DFT results

compound, symmetry, case, theory, remark, result
amorphous Si3N4 with 4.3 NH2/nm² and 4.3 NH/nm², -, "band of the rock of NH2 bonded to Si (the lower in wavenumber of 2 such; one mode per cell) at the reacting site after the step N-H* + Hf(NMe2)4 → N-Hf(NMe2)3* + HNMe2, supercell cross-section 1.2 nm²", DFT (PBEsol), "such values missed their lab check in r2SCAN+rVV10; one small patch, and a learned potential made the glass; the product may have lower forms", wave number (harmonic) 818 cm⁻¹
hydroxylated α-Al2O3(0001) (15.3 bridging OH/nm²), -, "band of the O-H stretch of hydrogen-bonded OH bonded to two Al (the lower in wavenumber of 2 such; one mode per cell) at the reacting site before the step O-H* + O-Hf(OH)3* → (O)2Hf(OH)2* + H2O (earlier: HfCl4 binds at O-H and loses Cl as HCl, then H2O replaces the grafted group's Cl with OH, releasing HCl (three times)), supercell cross-section 1.4 nm²", r2SCAN+rVV10, such values missed their lab check in r2SCAN+rVV10, wave number (harmonic) 3586 cm⁻¹; harmonic frequency with H replaced by D 2613 cm⁻¹
wurtzite zinc oxide, -, "Na–Al defect pair (Na(Zn)–Al(Zn)), charge 0, C1 symmetry, local vibrational mode: the 2nd highest of 7, mainly a stretch of O-Al", RPBE at r2SCAN's lattice, "its lab check passed, but had no case like this", wave number within the harmonic approximation 693 cm⁻¹
clean Mo(110) surface, -, "band of the bend of CH bonded to two C and Co (mixed with the C-C stretch of CH bonded to two C and Co; the 3rd highest in wavenumber of 6 such; 2 modes per cell) at the reacting site after the step CoCp(CO)2 → Co(C5H5)(CO)* + CO*, supercell cross-section 1.1 nm²", rev-vdW-DF2, such values missed their lab check in r2SCAN+rVV10; the product may have lower forms, intensity-weighted ⟨ν̃_harm⟩ 1034 cm⁻¹
2H-tungsten diselenide, P63/mmc, "N-for-Se substitution (N(Se)), 2H polytype, at the measured lattice, charge -1, C3v symmetry, local vibrational mode: the highest of 3, 2-fold degenerate", RPBE, -, wave number within the harmonic approximation 561 cm⁻¹
clean Ru(0001) surface, -, "band of the antisymmetric Ru-C stretch of CH bonded to two C and Ru (mixed with the skeletal bend at CH bonded to two C and Ru; 2 modes per cell) at the reacting site after the step RuCp2 → C10H9Ru* + H* (RuCp2 dissociates at a C-H bond of a ring), supercell cross-section 1.0 nm²", r2SCAN+rVV10, such values missed their lab check in r2SCAN+rVV10; the product may have lower forms, intensity-weighted ⟨ν̃_harm⟩ 408 cm⁻¹; harmonic frequency with H replaced by D 383 cm⁻¹
"Si0.5Ge0.5(100), with OH on each dimer's Si and H on its Ge, on alternate sides of the row", -, "band of the Mo-O stretch of O bonded to Mo and Si (mixed with the Si-O stretch of O bonded to Mo and Si; one mode per cell) at the reacting site after the step O-H* + MoO2Cl2 → O-MoO2Cl* + HCl, supercell cross-section 1.2 nm²", DFT (PBEsol), one random arrangement of the alloy; the product may have lower forms, wave number (harmonic) 863 cm⁻¹
amorphous Ta2O5 with 4.7 OH per nm², -, "band of the bend of OH bonded to Ta (the 3rd highest in wavenumber of 3 such; one mode per cell), 1.3 nm² cell", DFT (PBEsol), "such values missed their lab check in r2SCAN+rVV10; one small patch, and a learned potential made the glass; less sure, as it couples to atoms that were held", wave number (harmonic) 501 cm⁻¹
hafnium oxide (HfO2), Pca21, "Sr–C defect pair (Sr(Hf)–C(O)), charge +1, at a 3-fold site of O, C1 symmetry, local vibrational mode: the highest of 2", HSE06 at r2SCAN's lattice, "its lab check passed, but had no case like this", wave number within the harmonic approximation 1127 cm⁻¹
amorphous InGaZnO4 with 6.9 OH per nm², -, "band of the scissor of SiH2 bonded to two O (one mode per cell) at the reacting site after the step O-H* + O-SiH2(NEt2)* → (O)2SiH2* + HNEt2 (earlier: SiH2(NEt2)2 binds at O-H and loses NEt2 as HNEt2), 1.2 nm² cell", r2SCAN+rVV10, "such values missed their lab check in r2SCAN+rVV10; one small patch, and a learned potential made the glass; the product may have lower forms", wave number (harmonic) 996 cm⁻¹; harmonic frequency with H replaced by D 723 cm⁻¹
(111) face of germanium with one hydrogen atom chemisorbed on each outermost atom, -, "gain peak (mostly the Ge-H stretch of GeH bonded to three Ge) in the infrared difference spectrum (after less before, reacting groups only, field normal to the surface, 20 cm-1 line width) of the step Ge-H* + MoO2Cl2 → Ge-MoO2Cl* + HCl, supercell cross-section 1.2 nm²", r2SCAN+rVV10, the product may have lower forms, wave number (harmonic) 2074 cm⁻¹
2H-molybdenum disulfide, P63/mmc, "Ti–O defect pair (Ti(Mo)–O(S)), 2H polytype, at the measured lattice, charge -1, Cs symmetry, local vibrational mode: the highest of 3", DFT (r2SCAN), -, wave number within the harmonic approximation 556 cm⁻¹; harmonic frequency ω with the defect oxygen atom labeled as ¹⁸O instead of ¹⁶O 530 cm⁻¹
"silylated α-cristobalite SiO2(101) (OSiMe3 coverage 2.4 nm⁻², OH coverage 2.4 nm⁻²)", -, "band of the Si-O stretch of OH bonded to Si (mixed with the motion of the slab's own bonds; 2 modes per cell) at the reacting site before the step O-H* + HfCl4 → O-HfCl3* + HCl, supercell cross-section 1.6 nm²", rev-vdW-DF2, such values missed their lab check in r2SCAN+rVV10; one of several forms of this termination, intensity-weighted ⟨ν̃_harm⟩ 929 cm⁻¹
carbon (C), Fd-3m, "C–Ge defect pair (C(i)–Ge(C)), charge -2, Cs symmetry, local vibrational mode: the highest of 5 found about its light atoms, mainly a stretch of C-C", PBEsol at r2SCAN's lattice, "the defect has a further local mode, which wasn't calculated", wave number within the harmonic approximation 1828 cm⁻¹
GaN(0001) with OH and H2O coadsorbed in a 3:1 ratio and occupying all top-layer Ga sites, -, "band of the Ga-O stretch of OH2 bonded to Ga (mixed with the torsion of OH bonded to Ga; 4 modes per cell), supercell cross-section 1.0 nm²", DFT (PBEsol), the slab has an unscreened polarization field; another conformer than in r2SCAN+rVV10, intensity-weighted ⟨ν̃_harm⟩ 493 cm⁻¹
"Ir(111), with a quarter layer of O in fcc hollows (2×2)", -, "band of the bend of OH bonded to two Ir (mixed with the bend of CH bonded to two C and Ru; the higher in wavenumber of 2 such; one mode per cell) at the reacting site after the step RuCp2 → C10H9Ru* + H* (RuCp2 dissociates at a C-H bond of a ring), 1.0 nm² cell", rev-vdW-DF2, such values missed their lab check in r2SCAN+rVV10; the product may have lower forms, wave number (harmonic) 850 cm⁻¹